crystal  symmetry  system  functional  remark  result
Y<sub>1.5</sub>Zr<sub>4.5</sub>FeSb<sub>2</sub>  P-62m  randomly substituted solid solution  r2SCAN+rVV10  The cell didn't keep the structure that is given, since the atoms of one kind of site moved 0.14 Å together, so its values are those of a distorted form  heat of mixing 46.9 meV atom⁻¹; enthalpic interaction parameter 0.375 eV per shared site; volumetric mass density 6.89 g cm⁻³; deviation from Vegard's law, (V − V<sub>Vegard</sub>)/V<sub>Vegard</sub> -0.4 %
Rb2PdF6  Fm-3m  interstitial F  DFT-HSE06  -  transition level ε(0/-1) measured from the VBM 3.42 eV; transition level ε(0/-1) measured down from the CBM 1.19 eV
monoclinic As<sub>2</sub>Te<sub>3</sub> (arsenic tritelluride)  P2<sub>1</sub>/m  -  DFT-HSE06  -  calculated energy band gap of an isolated layer 1.13 eV
tetragonal B2 Mo2 Ta1  P4/mbm  neutral v<sub>Mo</sub>, Mo-rich growth conditions  DFT-r2SCAN  -  energy of formation 2.52 eV
Lu2Ti4O11  C2/c  Mg on Lu's site  DFT-HSE06  -  transition level ε(+1/-1) measured from the VBM 1.10 eV; transition level ε(+1/-1) measured down from the CBM 3.71 eV
corundum aluminum oxide  R-3c  P interstitial migration, charge state -1  DFT-r2SCAN  -  3D migration barrier 1.26 eV
h-boron nitride  P6<sub>3</sub>/mmc  B<sub>N</sub>, in the growth limit that most favours this defect  r2SCAN+rVV10 with HSE06 band edges  -  formation energy (E<sub>F</sub> = E<sub>g</sub>/2) 4.65 eV
C15 YIr<sub>2</sub>  -  (100) facet, terminated by half a layer of Y over 2 Ir  DFT-r2SCAN  -  mean in-plane tensile surface stress 1.9 N/m
defect chalcopyrite CdAl<sub>2</sub>Te<sub>4</sub>  -  Mg<sub>Al</sub>, 2c site (0, 0.5, 0.25), most favorable growth conditions for this defect  r2SCAN+rVV10 with HSE06 band edges  further charges may be stable  formation energy (E<sub>F</sub> = E<sub>g</sub>/2) 0.14 eV
orthorhombic CsOH (cesium hydroxide)  Pnma  N<sub>O</sub>, in the growth limit that most favours this defect  r2SCAN with HSE06 band edges  -  formation energy (E<sub>F</sub> = E<sub>g</sub>/2) 2.29 eV
ErCoC2  Amm2  neutral Co vacancy, Co-rich  DFT-r2SCAN  -  ΔE<sub>f</sub> without atomic relaxation 1.80 eV; change in total magnetic moment excluding 4f moments 0.0 μ_B
cubic As3 In4 P1  P-43m  P<sub>i</sub>, in the growth limit that most favours this defect  r2SCAN+rVV10 with HSE06 band edges  -  formation energy at the VBM for charge state +3 2.50 eV; formation energy at the VBM for charge state +2 2.35 eV; formation energy at the VBM for charge state +1 2.19 eV; formation energy at the VBM for charge state 0 2.79 eV; formation energy at the VBM for charge state -1 3.68 eV
HfZrO4  I41/a  (001) surface, ending in 2 O over HfZr, from the bulk band edges  DFT-r2SCAN  -  E<sub>vac</sub> − E<sub>VBM</sub> 8.26 eV
monoclinic C6 Hf5 Nb1  C2/m  (131) facet, terminated by C6 Hf5 Nb1 over C6 Hf5 Nb1  DFT-r2SCAN  -  change in distance of the outermost C atoms from the slab midplane on relaxation -0.01 Å; change in distance of the outermost Hf atoms from the slab midplane on relaxation -0.08 Å; change in distance of the outermost Nb atoms from the slab midplane on relaxation -0.19 Å
tetragonal Ba1 Ir2 P2  I4/mmm  -  DFT-r2SCAN  -  density of states at the Fermi level with spin-orbit coupling 0.50 per eV per atom
orthorhombic Ca1 Pd1 Sn2  Cmcm  (001) facet, terminated by Sn over CaPd  DFT-r2SCAN  -  mean in-plane tensile surface stress 1.8 N/m